Calculated properties

Si(111):H (one H per top Si atom) after 7.8 nm⁻² of the H is displaced by I, removal of one surface atom as SiI2(g), periodic surface cell, 1.15 nm² in area by r2SCAN+rVV10 (remark: not checked against measurements; an upper bound) -> removal energy (at the easiest site found, with any ligands taken from the surface) 5.13 eV